| Crystal | Case | Functional | Maximal single-atom displacement in the host sheet [Å] | Total spin magnetic moment [μB] |
|---|---|---|---|---|
| single CO2 molecule on pristine free-standing 2D SiO2 (hexagonal bilayer) | in its well within the opening | r²SCAN+rVV10 | 0.06 | 0.00 |
| one H2 molecule on free-standing single-layer graphene with one O-substituted nanopore (six C atoms of one ring removed, 6 edge C → O) | physisorbed | r²SCAN+rVV10 | 0.01 | 0.00 |